Simulation summary

C4Cr3Nb in Pm-3m
functional: HSE
remark: doubtful: the cell and its end members may not have kept one structure
energy of mixing from NbC and CrC in the Fm-3m structure: 7.761 meV/atom